DFT results

Compound	Space group	Case	Functional	Remark	Result
TiSi	Pnma	Br trapped at a vacancy of Ti, Br next to 4 Si and 4 Ti, host Si displaced off the lattice sites	r2SCAN+rVV10 on rescaled r2SCAN geometries	not checked against measurements; the lowest interstitial has a host atom off its site, which may take a high barrier to reach; in the undisturbed crystal it would dissolve less, bind to vacancies more strongly and perhaps move faster; the small cell strains the interstitial, raising its energy	ZPE-uncorrected E$_{bind}$(Br_i–vacancy) with attraction taken as positive 4.79 eV; Br–vacancy binding energy (relative to interstitial Br, positive for attraction, with r2SCAN ZPE correction) 4.79 eV
AuAl2	Fm-3m	Br trapped at a vacancy of Al, Br next to 4 Au and 6 Al	DFT-r2SCAN	not checked against measurements; the lowest interstitial has a host atom off its site, which may take a high barrier to reach; in the undisturbed crystal it would dissolve less, bind to vacancies much more strongly and perhaps move faster	ZPE-uncorrected E$_{bind}$(Br_i–vacancy) with attraction taken as positive 2.54 eV; E$_{bind}$(Br_i–vacancy) incl. ZPE (attraction positive) 2.54 eV
cubic Ir-Al compound IrAl	Pm-3m	Br trapped at a vacancy of Ir, Br with 8 Al and 5 Ir neighbors	RPBE on rescaled r2SCAN geometries	not checked against measurements; the real crystal is probably full of vacancies, unlike this ideal one; the small cell strains the interstitial, raising its energy	ZPE-uncorrected E$_{bind}$(Br_i–vacancy) with attraction taken as positive 4.92 eV; Br–vacancy binding energy (relative to interstitial Br, positive for attraction, with r2SCAN ZPE correction) 4.95 eV
cubic Ni	Fm-3m	Br trapped at a vacancy, ferromagnetic state, Br–Ni coordination number 12	r2SCAN on rescaled RPBE geometries	not checked against measurements; the small cell strains the interstitial, raising its energy; this functional tends to overestimate metals' moments	ZPE-uncorrected E$_{bind}$(Br_i–vacancy) with attraction taken as positive 5.61 eV; ZPE-corrected binding energy E$_b$ between interstitial Br and the vacancy (RPBE ZPE, positive when binding is favourable) 5.64 eV